Calculated properties

Compound & Symmetry & Case & Theory & Remark & Result \\
\hline
CaRh2GeP & I4mm & - & GGA-PBEsol & - & ΔE$_{f}$ -0.96 eV per atom \\
Au1 Ni1 Sn6 (10-10) & R-3, no. 148 & slab thickness = 5.5 Å & r2SCAN+rVV10 & - & computed band-gap energy 0.00 eV \\
CoNi & - & (001) film, about 8 Å thick ({10-11} on the underlying hexagonal axes) & GGA-PBEsol & - & unit-cell parameter a 2.442 Å; b-axis lattice constant 9.009 Å; mean nearest-neighbour (NN) spacing 2.395 Å; thickness d from the bottommost to the topmost atom 5.849 Å \\
ordered ZrS$_{1.5}$Se$_{0.5}$ & C2/m, no. 12 & P-for-Se substitution (P$_{\mathrm{Se}}$), 1 of 6 replaced & PET-OMat-S (machine-learned potential) & doubtful: it includes the strain energy of another functional's geometry & substitution energy 2.02 eV \\